Computed values

DFT-r2SCAN gives an O atom (bonded to 2 Ga and 2 Zn; 3.06 Å from the defect) at interstitial H (charge -1; as a hydroxyl; nearest metals Ga at 2.4 Å, Zn at 2.7 Å, Ga at 2.7 Å, Ga at 3.0 Å and Zn at 3.1 Å) in amorphous Ga-Zn-O with Ga:Zn = 2:1 (remark: such values missed their lab check; a learned potential made the glass; metals trap two of the electrons) a quadrupole coupling C_Q of ¹⁷O of 3.84 MHz and a field-gradient asymmetry η of 0.78.
LAK on r2SCAN geometries gives an O atom (bonded to 3 In at 2.12 to 2.16 Å) in amorphous In-Ga-Zn-O (In:Ga:Zn = 2:3:1) (quenched, defect-free, sample ID 8) (remark: such values missed their lab check; a learned potential made the glass) a quadrupole coupling C_Q of ¹⁷O of 4.97 MHz.
LAK on r2SCAN geometries predicts that an O atom (bonded to 2 In and 2 Ga at 1.87 to 2.33 Å) in amorphous In-Ga-O with In:Ga = 1:2 (quenched, defect-free, sample ID 4) (remark: such values missed their lab check; a learned potential made the glass) has a quadrupole coupling C_Q of ¹⁷O of -1.66 MHz.
LAK on r2SCAN geometries gives an O atom (bonded to 2 In and 2 Zn; 3.63 Å from the defect) at an O vacancy (charge 0; the missing O was bonded to 3 In and 1 Zn; nearest metals Zn at 1.6 Å, In at 2.0 Å, In at 2.0 Å, In at 2.9 Å and In at 3.1 Å) in amorphous In-Zn oxide (In:Zn = 1:1) (remark: such values missed their lab check; a learned potential made the glass) a quadrupole coupling C_Q of ¹⁷O of 1.82 MHz.
HSE06 on r2SCAN geometries gives an O atom (bonded to 1 In and 2 Ga; 3.56 Å from the defect) at interstitial H (charge -1; as H on metal; nearest metals Zn at 1.6 Å, Ga at 1.8 Å, In at 3.1 Å, In at 3.3 Å and In at 3.3 Å) in amorphous In-Ga-Zn oxide (In:Ga:Zn = 3:1:1) (remark: such values missed their lab check; a learned potential made the glass; usually not the lowest form at this charge) a quadrupole coupling C_Q of ¹⁷O of 3.68 MHz.
DFT-r2SCAN gives an O atom (bonded to 2 In and 1 Ga; 2.79 Å from the defect) at interstitial H (charge +1; as a hydroxyl; nearest metals Zn at 2.4 Å, Ga at 2.4 Å, In at 2.4 Å, Zn at 2.6 Å and In at 2.7 Å) in amorphous In-Ga-Zn-O (In:Ga:Zn = 2:1:3) (remark: such values missed their lab check; a learned potential made the glass; includes a lasting rearrangement of the glass; the sign means little, as η is near 1) a quadrupole coupling C_Q of ¹⁷O of -5.05 MHz and a field-gradient asymmetry η of 0.99.
LAK on r2SCAN geometries predicts that an O atom (bonded to 2 In and 1 Ga at 1.84 to 2.57 Å) in amorphous In-Ga oxide (In:Ga = 2:1) (defect-free, quenched sample 8) (remark: such values missed their lab check; a learned potential made the glass) has a quadrupole coupling C_Q of ¹⁷O of 4.16 MHz.
HSE06 on r2SCAN geometries predicts that an O atom (bonded to 3 Ga; 3.14 Å from the defect) at interstitial H (charge -1; as a hydroxyl; nearest metals Ga at 2.4 Å, Ga at 2.7 Å, In at 2.7 Å, Ga at 2.8 Å and In at 3.2 Å) in amorphous In-Ga-O with In:Ga = 1:5 (remark: such values missed their lab check; a learned potential made the glass; it may ionize in a larger cell; metals trap two of the electrons, and in HSE06 such forms are almost never as stable as charge +1) has a quadrupole coupling C_Q of ¹⁷O of 4.46 MHz.
LAK on r2SCAN geometries gives an O atom (bonded to 1 Ga and 2 Zn; to 1 In, 1 Ga and 2 Zn without the defect; 2.86 Å from the defect) at an O vacancy holding one H (charge -1; as H on metal; the missing O was bonded to 1 In, 1 Ga and 1 Zn; nearest metals Zn at 1.7 Å, In at 1.9 Å, Ga at 2.3 Å, Ga at 2.6 Å and Ga at 3.1 Å) in InGaZnO₄ in the amorphous state (remark: such values missed their lab check; a learned potential made the glass; it may ionize in a larger cell; metals trap two of the electrons, and in HSE06 such forms are almost never as stable as charge +1; the sign means little, as η is near 1) a quadrupole coupling C_Q of ¹⁷O of 4.13 MHz.
r2SCAN with semicore states predicts that an O atom (bonded to 4 In at 2.15 to 2.29 Å) in amorphous In-Zn-O with In:Zn = 5:1 (quenched, defect-free, sample ID 4) (remark: such values missed their lab check; a learned potential made the glass) has a quadrupole coupling C_Q of ¹⁷O of 0.93 MHz.
HSE06 on r2SCAN geometries gives an O atom (bonded to 2 Ga and 1 Zn; 3.40 Å from the defect) at an O vacancy holding two H (charge +2; as one H on metal and a hydroxyl; the missing O was bonded to 3 Ga; nearest metals Ga at 1.9 Å, Ga at 2.0 Å, Ga at 2.1 Å, Zn at 3.0 Å and Ga at 3.1 Å) in amorphous Ga-Zn-O with Ga:Zn = 5:1 (remark: such values missed their lab check; a learned potential made the glass; the sign means little, as η is near 1) a quadrupole coupling C_Q of ¹⁷O of 4.15 MHz.
HSE06 on r2SCAN geometries predicts that an O atom (bonded to 1 In and 3 Zn; 2.65 Å from the defect) at an O vacancy with one H 2.9 Å away (charge -1; as H on metal; the missing O was bonded to 4 Zn; the metals nearest to the vacant site are Zn at 1.5 Å, Zn at 1.6 Å, Zn at 1.8 Å, Zn at 2.3 Å and Zn at 3.2 Å) in amorphous In-Zn oxide (In:Zn = 1:2) (remark: such values missed their lab check; a learned potential made the glass; it may ionize in a larger cell; metals trap two of the electrons, and in HSE06 such forms are almost never as stable as charge +1) has a quadrupole coupling C_Q of ¹⁷O of -2.62 MHz.
HSE06 on r2SCAN geometries gives an O atom (bonded to 1 In, 1 Ga and 2 Zn; 3.15 Å from the defect) at interstitial H (charge -1; as a hydroxyl; nearest metals In at 2.5 Å, In at 2.5 Å, Zn at 2.5 Å, In at 2.8 Å and In at 3.0 Å) in amorphous In-Ga-Zn-O (In:Ga:Zn = 4:1:1) (remark: such values missed their lab check; a learned potential made the glass; metals trap two of the electrons, and in HSE06 such forms are almost never as stable as charge +1; includes a lasting rearrangement of the glass) a quadrupole coupling C_Q of ¹⁷O of -1.41 MHz.
LAK on r2SCAN geometries gives an O atom (bonded to 2 Ga and 1 Zn; 3.32 Å from the defect) at an O vacancy (charge +2; the missing O was bonded to 2 Ga and 1 Zn; nearest metals Zn at 2.5 Å, Ga at 2.9 Å, Ga at 2.9 Å, Zn at 2.9 Å and Ga at 3.1 Å) in amorphous Ga-Zn-O with Ga:Zn = 1:1 (remark: such values missed their lab check; a learned potential made the glass; includes a lasting rearrangement of the glass) a quadrupole coupling C_Q of ¹⁷O of 4.10 MHz.
DFT-r2SCAN gives an O atom (neighbours Zn at 1.94 Å (which has 4 O), Zn at 2.00 Å (4 O), In at 2.11 Å (4 O), In at 2.11 Å (6 O); 2.87 Å from the defect) at an O vacancy holding two H (charge 0; as two H on metals; the missing O was bonded to 1 In and 2 Zn; nearest metals Zn at 1.9 Å, In at 2.1 Å, Zn at 2.1 Å, Zn at 2.8 Å and Zn at 3.0 Å) in amorphous In-Ga-Zn-O (In:Ga:Zn = 5:1:6) (remark: such values missed their lab check; a learned potential made the glass; includes a lasting rearrangement of the glass) a quadrupole coupling C_Q of ¹⁷O of -2.69 MHz and a field-gradient asymmetry η of 0.61.
HSE06 on r2SCAN geometries predicts that an O atom (bonded to 3 In and 1 Ga; 2.62 Å from the defect) at an O vacancy holding two H (charge 0; as two H on metals; the missing O was bonded to 3 In and 1 Ga; nearest metals Ga at 1.8 Å, In at 2.3 Å, In at 2.4 Å, In at 2.5 Å and In at 3.6 Å) in amorphous In-Ga-Zn-O (In:Ga:Zn = 10:1:1) (remark: such values missed their lab check; a learned potential made the glass; includes a lasting rearrangement of the glass) has a quadrupole coupling C_Q of ¹⁷O of -1.79 MHz.
HSE06 on r2SCAN geometries predicts that an O atom (bonded to 2 In and 1 Zn; 1.73 Å from the defect) at interstitial H (charge +1; as a hydroxyl; nearest metals Zn at 2.2 Å, Zn at 2.6 Å, Ga at 2.7 Å, Ga at 2.8 Å and In at 2.9 Å) in amorphous In-Ga-Zn-O (In:Ga:Zn = 1:2:1) (remark: such values missed their lab check; a learned potential made the glass) has a quadrupole coupling C_Q of ¹⁷O of 5.11 MHz.
HSE06 on r2SCAN geometries gives an O atom (bonded to 1 In and 2 Ga; 2.74 Å from the defect) at an O vacancy holding two H (charge 0; as two H on metals; the missing O was bonded to 1 In, 1 Ga and 1 Zn; nearest metals Ga at 1.8 Å, Zn at 1.9 Å, In at 2.2 Å, Ga at 3.2 Å and Ga at 3.5 Å) in amorphous In-Ga-Zn oxide (In:Ga:Zn = 3:2:1) (remark: such values missed their lab check; a learned potential made the glass) a quadrupole coupling C_Q of ¹⁷O of 5.48 MHz.
LAK on r2SCAN geometries gives an O atom (bonded to 1 Ga and 3 Zn at 1.85 to 2.19 Å) in amorphous In-Ga-Zn-O (In:Ga:Zn = 1:1:4) (quenched, defect-free, sample ID 5) (remark: such values missed their lab check; a learned potential made the glass) a quadrupole coupling C_Q of ¹⁷O of -2.90 MHz.
LAK on r2SCAN geometries predicts that an O atom (bonded to 3 Zn at 1.90 to 1.91 Å) in amorphous Ga-Zn-O with Ga:Zn = 1:2 (quenched, defect-free, sample ID 3) (remark: such values missed their lab check; a learned potential made the glass) has a quadrupole coupling C_Q of ¹⁷O of 3.82 MHz.
HSE06 on r2SCAN geometries predicts that an O atom (bonded to 3 In and 1 Ga; 3.93 Å from the defect) at interstitial H (charge +1; as a hydroxyl; nearest metals In at 2.4 Å, In at 2.6 Å, Ga at 2.8 Å, In at 2.8 Å and In at 3.0 Å) in amorphous In-Ga-O with In:Ga = 3:1 (remark: such values missed their lab check; a learned potential made the glass; includes a lasting rearrangement of the glass) has a quadrupole coupling C_Q of ¹⁷O of 1.92 MHz.
DFT-r2SCAN predicts that an O atom (bonded to 4 In; 3.97 Å from the defect) at an O vacancy with one H 3.4 Å away (charge -1; as H on metal; the missing O was bonded to 1 In, 1 Ga and 2 Zn; the metals nearest to the vacant site are In at 1.4 Å, In at 2.1 Å, In at 2.1 Å, Zn at 3.0 Å and Ga at 3.4 Å) in amorphous In-Ga-Zn-O (In:Ga:Zn = 4:2:3) (remark: such values missed their lab check; a learned potential made the glass; metals trap two of the electrons, and in HSE06 such forms are almost never as stable as charge +1) has a quadrupole coupling C_Q of ¹⁷O of 2.35 MHz and a field-gradient asymmetry η of 0.26.
LAK on r2SCAN geometries gives an O atom (bonded to 2 In, 1 Ga and 1 Zn; 2.94 Å from the defect) at an O vacancy (charge +2; the missing O was bonded to 1 Ga and 3 Zn; nearest metals Zn at 2.2 Å, Zn at 2.3 Å, Zn at 2.3 Å, Ga at 2.7 Å and Zn at 3.2 Å) in amorphous In-Ga-Zn-O (In:Ga:Zn = 1:1:2) (remark: such values missed their lab check; a learned potential made the glass) a quadrupole coupling C_Q of ¹⁷O of -3.14 MHz.
DFT-r2SCAN predicts that an O atom (bonded to 3 Ga; 3.61 Å from the defect) at an O vacancy with one H 2.5 Å away (charge -1; as H on metal; the missing O was bonded to 3 Ga; the metals nearest to the vacant site are Ga at 1.1 Å, Ga at 1.6 Å, Ga at 2.5 Å, Ga at 3.1 Å and Ga at 3.4 Å) in Ga₂O₃ in the amorphous state (remark: such values missed their lab check; a learned potential made the glass; metals trap two of the electrons) has a quadrupole coupling C_Q of ¹⁷O of 4.99 MHz and a field-gradient asymmetry η of 0.59.
DFT-r2SCAN gives an O atom (bonded to 3 In and 1 Zn; 2.82 Å from the defect) at interstitial H (charge -1; as H on metal; nearest metals In at 1.8 Å, In at 1.8 Å, In at 3.2 Å, In at 3.5 Å and In at 3.6 Å) in amorphous In-Zn-O with In:Zn = 2:1 (remark: such values missed their lab check; a learned potential made the glass; usually not the lowest form at this charge; includes a lasting rearrangement of the glass) a quadrupole coupling C_Q of ¹⁷O of -2.19 MHz and a field-gradient asymmetry η of 0.85.
LAK on r2SCAN geometries predicts that an O atom (bonded to 2 Ga and 1 Zn at 1.84 to 1.98 Å) in amorphous In-Ga-Zn-O (In:Ga:Zn = 2:1:2) (quenched, defect-free, sample ID 7) (remark: such values missed their lab check; a learned potential made the glass) has a quadrupole coupling C_Q of ¹⁷O of 3.73 MHz.
DFT-r2SCAN gives an O atom (bonded to 2 Ga and 1 Zn; 3.24 Å from the defect) at interstitial H (charge -1; as a hydroxyl; nearest metals Zn at 2.4 Å, In at 2.6 Å, Ga at 2.6 Å, Ga at 2.6 Å and Zn at 2.7 Å) in amorphous In-Ga-Zn-O (In:Ga:Zn = 1:3:6) (remark: such values missed their lab check; a learned potential made the glass; metals trap two of the electrons, and in HSE06 such forms are almost never as stable as charge +1) a quadrupole coupling C_Q of ¹⁷O of 5.62 MHz and a field-gradient asymmetry η of 0.69.
LAK on r2SCAN geometries gives an O atom (bonded to 2 In and 2 Zn at 1.99 to 2.23 Å) in amorphous In-Ga-Zn-O (In:Ga:Zn = 2:1:1) (quenched, defect-free, sample ID 8) (remark: such values missed their lab check; a learned potential made the glass; the sign means little, as η is near 1) a quadrupole coupling C_Q of ¹⁷O of -1.50 MHz.
r2SCAN with semicore states predicts that an O atom (bonded to 1 Ga and 2 Zn at 1.84 to 1.95 Å) in amorphous Ga-Zn oxide (Ga:Zn = 1:5) (defect-free, quenched sample 4) (remark: such values missed their lab check; a learned potential made the glass) has a quadrupole coupling C_Q of ¹⁷O of 5.27 MHz.
DFT-r2SCAN gives an O atom (bonded to 3 In; 3.31 Å from the defect) (the higher in coupling of 2 such) at interstitial H (charge +1; as a hydroxyl; nearest metals In at 2.7 Å, In at 2.7 Å, In at 2.7 Å, In at 3.2 Å and In at 3.8 Å) in In₂O₃ in the amorphous state (remark: such values missed their lab check; a learned potential made the glass; the structure isn't a minimum in HSE06) a quadrupole coupling C_Q of ¹⁷O of 4.99 MHz and a field-gradient asymmetry η of 0.13.
LAK on r2SCAN geometries predicts that an O atom (bonded to 2 In and 2 Zn; 3.98 Å from the defect) at interstitial H (charge -1; as a hydroxyl; nearest metals In at 2.5 Å, In at 2.5 Å, Zn at 2.5 Å, In at 2.6 Å and In at 2.7 Å) in amorphous In-Ga-Zn-O (In:Ga:Zn = 5:1:3) (remark: such values missed their lab check; a learned potential made the glass; it may ionize in a larger cell; metals trap two of the electrons, and in HSE06 such forms are almost never as stable as charge +1; includes a lasting rearrangement of the glass) has a quadrupole coupling C_Q of ¹⁷O of 2.15 MHz.
HSE06 on r2SCAN geometries gives an O atom (bonded to 2 Ga and 1 Zn; 3.03 Å from the defect) at an O vacancy holding two H (charge +2; as one H on metal and a hydroxyl; the missing O was bonded to 1 In, 1 Ga and 2 Zn; nearest metals Zn at 1.9 Å, Zn at 2.0 Å, Ga at 2.2 Å, In at 2.4 Å and Ga at 3.5 Å) in amorphous In-Ga-Zn-O (In:Ga:Zn = 1:4:1) (remark: such values missed their lab check; a learned potential made the glass; the structure isn't a minimum in HSE06) a quadrupole coupling C_Q of ¹⁷O of 4.01 MHz.